{"formula": "LuInI6", "sg": "C2, monoclinic", "xc": "r2SCAN+D3(BJ)", "directionally averaged hole effective mass (harmonic mean) [m_0]": 1.077}
{"formula": "YSc2N3", "sg": "P21/m, monoclinic", "xc": "mTASK", "directionally averaged hole effective mass (harmonic mean) [m_0]": 0.371}
{"formula": "Sn6Se11S", "sg": "Cm, monoclinic", "xc": "rev-vdW-DF2", "remark": "doubtful", "directionally averaged hole effective mass (harmonic mean) [m_0]": 0.840}
{"formula": "RbTlZn2Sb2", "sg": "P-3m1, trigonal", "xc": "MS-B86bl", "directionally averaged hole effective mass (harmonic mean) [m_0]": 0.166}
{"formula": "TlZnCl3", "sg": "C2/m, monoclinic", "xc": "DFT-HSE06", "remark": "doubtful", "directionally averaged hole effective mass (harmonic mean) [m_0]": 1.683}
{"formula": "Na9TaV2Te12", "sg": "P3m1", "xc": "r2SCAN+D3(BJ)-ATM", "directionally averaged hole effective mass (harmonic mean) [m_0]": 0.383}
{"formula": "PbBi2Po4", "sg": "R-3m, rhombohedral", "xc": "DFT-HSE06", "remark": "doubtful: the gap is so narrow that the bands may be inverted", "directionally averaged hole effective mass (harmonic mean) [m_0]": 0.079}
{"formula": "CaMgZn2Se4", "sg": "Amm2, orthorhombic", "xc": "DFT-HSE06", "remark": "doubtful", "directionally averaged hole effective mass (harmonic mean) [m_0]": 0.669}